BEEF-vdW gives S8 Ti1 V1 Zr2 [P3̄m1] (at 4 GPa) a highest spin moment of any atom of 1.162 μB.

BEEF-vdW predicts that Li4B4TeSSe6 [P1] has an average electron effective mass of 0.45 m₀.

GGA-PBEsol predicts that O8 Sn1 Ta3 [P2] has a spectral reflectance at 589 nm of 20.05 %, an index of refraction at 589 nm of 2.548, an extinction coefficient κ (λ = 589 nm) of 0.400 and an index of refraction at 193 nm of 1.872.

vdW-DF2 gives Sb1 Sc3 Te2 [C2/m] (C2/m order) a D(E) averaged from about 0.4 eV below to about 0.4 eV above EF of 0.729 states/eV per atom.

r2SCAN+rVV10 predicts that Ni4 Sb1 Sn1 [P4mm] (+4.5% shear strain between [001] and [110]) has a D(E) averaged from about 0.2 eV below to about 0.2 eV above EF of 0.659 states/eV per atom, a strain energy of 3.946 meV/atom and a shearing stress (τ) of 1.882 GPa.

r2SCANh gives RuIn3 [P42/mnm] a calculated E_gap of 0.7 eV.

GGA-PBEsol predicts that C1 Ge2 Si5 [P3m1] has a cell volume per atom of 18 Å^3/atom.

r²SCAN predicts that Mg3 Se4 Te2 Zn3 [P3m1] has a calculated minimum vertical band gap of 1.492 eV.

GGA-PBEsol predicts that Bi1 Ga1 Hf2 Ni2 [P4̄m2] (on the lattice of Hf2Pt2GaBi) has a shear modulus (VRH average) of 50.68 GPa, an E_VRH of 121.5 GPa, a single-crystal elastic constant C11 of 136.2 GPa, a single-crystal elastic constant C12 of 32.60 GPa and a single-crystal elastic constant C13 of 31.84 GPa.

AM05 gives La1 Si2 Zn1 [P2₁/m] (+0.75% uniaxial strain along [100]) a calculated E_gap of 0.0 eV.

r²SCAN predicts that F6 Ge1 K2 Mn1 [R3̄] (-2% biaxial strain in the (0001) plane) has a highest spin moment of any atom of 4.577 μB, a strain energy of 4.031 meV/atom and a half-trace of the in-plane stress tensor (compression negative) of -1.867 GPa.

LDA gives Ca3 Ni2 Sr2 [C2/m] a D(E) averaged from about 0.2 eV below to about 0.2 eV above EF of 0.456 states/eV per atom.

B3PW91 gives F1 I3 Si1 [Pnma] (at 4.5 GPa) a calculated E_gap of 4.2 eV.

PET-OMat-S (machine-learned potential) gives SmAlH6 [R-3m] (remark: without LO-TO splitting) a highest Γ-point phonon frequency of 1678 cm-1.

PBEsol+SOC predicts that Pd3NiZn2 [P4/mmm] has a calculated E_gap of 0.0 eV.

GGA-PBEsol predicts that Ga3 Mg3 Ni2 Pd1 [P6̄] (+1% uniaxial strain along [11-20]) has a cell volume per atom of 15 Å^3/atom.

GGA-PBEsol predicts that Al3 As2 Ga1 P2 [C2] has a cell volume per atom of 22 Å^3/atom.

r²SCAN predicts that Co1 Ni4 Pd1 Pt2 Si4 [Fmm2] has a D(E) averaged from about 0.4 eV below to about 0.4 eV above EF of 0.375 states/eV per atom.

LDA predicts that Br1 Ir1 Te1 [R3m] has a cell volume per atom of 25 Å^3/atom.

r²SCAN predicts that Ag1 Sn2 Te3 [Immm] has a cell volume per atom of 29 Å^3/atom.

GGA-PBEsol predicts that hafnium silicate (HfSiO₄) [Cmmm] (-2.4% biaxial strain in the (010) plane) has an average electron effective mass of 0.58 m₀.

GGA-PBEsol predicts that Al4 Si1 Sn1 Te2 [I4̄] has a calculated E_gap of 0.9 eV.

MACE-MPA-0 (machine-learned potential) predicts that TiNbMo5 [Fmm2] (+1% uniaxial strain along [010], other dimensions held) has a strain energy of 1.736 meV/atom and an applied uniaxial stress (σ > 0 for tension) of 3.407 GPa.

GGA-PBEsol predicts that Pd1 Si1 Ti1 [P4/nmm] (remark: doubtful: the cell is unstable against strain in DFT) has a single-crystal elastic constant C11 of 163.9 GPa, a single-crystal elastic constant C12 of 161.5 GPa, a single-crystal elastic constant C13 of 117.2 GPa, a single-crystal elastic constant C33 of 318.9 GPa and a single-crystal elastic constant C44 of -138.9 GPa.